boron nitride (BN) (P$\bar{6}$m2, No. 187), neutral native nitrogen interstitial, supercell size: 36 atoms
functional: optB88-vdW
total spin moment per cell: 1 μ_B
largest on-site spin moment: 0.137 μ_B

MoWS$_{4}$ (R3m, No. 160), neutral missing tungsten atom, supercell size: 24 atoms
functional: HSE06
total spin moment per cell: 0.000 μ_B
largest on-site spin moment: 0.001 μ_B

Al$_{4}$GaP$_{5}$ (Imm2, No. 44), neutral missing phosphorus atom (next to 3 Al and 1 Ga), supercell size: 30 atoms
functional: WC
remark: doubtful: the moment doesn't fit the electron count, so bands are partly filled on this k-mesh
total spin moment per cell: 0.889 μ_B
largest on-site spin moment: 0.078 μ_B

WMoSe3Te (P3m1), neutral W vacancy, 24-atom cell
functional: GGA-PBEsol
total spin moment per cell: 0.000 μ_B
largest on-site spin moment: 0.000 μ_B

scandium orthoaluminate (ScAlO$_{3}$) (R3, No. 146), scandium-site titanium (site 2 of 2), 1 out of 8
functional: GGA-PBEsol
total spin moment per cell: 1 μ_B
largest on-site spin moment: 0.558 μ_B

MnCr2O4 (F-43m), neutral Cr vacancy, 28-atom cell
functional: PBE+U
total spin moment per cell: 18 μ_B
largest on-site spin moment: 4.493 μ_B

BC$_{2}$N (P222$_{1}$, No. 17), nitrogen-site oxygen, -0.8% (010) epitaxial strain, dopant fraction 1/8
functional: GGA-PBEsol
remark: doubtful
total spin moment per cell: 0.412 μ_B
largest on-site spin moment: 0.063 μ_B

Al$_{3}$InZn$_{2}$O$_{8}$ (P1, No. 1), oxygen-site nitrogen (site 1 of 8), 1 out of 16
functional: GGA-PBE
total spin moment per cell: 1 μ_B
largest on-site spin moment: 0.698 μ_B

NbTaLi$_{2}$O$_{6}$ (R3, No. 146), neutral lithium antisite on the tantalum site, supercell size: 40 atoms
functional: GGA-PBEsol
total spin moment per cell: 4 μ_B
largest on-site spin moment: 0.822 μ_B

NaLiGe2Si2N6 (Cm), C substituting for N (next to 2 Ge), 8.33% C
functional: PBE+D3
total spin moment per cell: 1 μ_B
largest on-site spin moment: 0.726 μ_B

magnesium chromite (MgCr$_{2}$O$_{4}$) (I4$_{1}$/amd, No. 141), magnesium-site bismuth, 1 out of 4
functional: r²SCAN
remark: doubtful
total spin moment per cell: 0.012 μ_B
largest on-site spin moment: 2.974 μ_B

TiZrS$_{2}$Se$_{2}$ (P3m1, No. 156), neutral missing sulfur atom (next to 3 Ti), 24-atom supercell at -3% (0001) epitaxial strain
functional: PBE+D3(BJ)
remark: doubtful: the moment doesn't fit the electron count, so bands are partly filled on this k-mesh
total spin moment per cell: 1.009 μ_B
largest on-site spin moment: 0.256 μ_B

CaFCl (Pmmn), Se substituting for Cl, under +1.2% of biaxial strain in the (100) plane, 12.5% Se
functional: GGA-PBEsol
total spin moment per cell: 1 μ_B
largest on-site spin moment: 0.344 μ_B

SiGe$_{11}$ (P3m1, No. 156), silicon-site thallium, 1 out of 4
functional: revPBE
remark: doubtful: the moment doesn't fit the electron count, so bands are partly filled on this k-mesh
total spin moment per cell: 0.593 μ_B
largest on-site spin moment: 0.092 μ_B

ZnMgO$_{2}$ (P3m1, No. 156), magnesium-site silver (site 3 of 3), doped with 11.1% silver
functional: PBEsol+D3(BJ)
total spin moment per cell: 1 μ_B
largest on-site spin moment: 0.312 μ_B

ceria (ceric oxide), oxygen-site nitrogen, doped with 25% nitrogen
functional: LDA+SOC
total spin moment per cell: 0.994 μ_B
largest on-site spin moment: 0.586 μ_B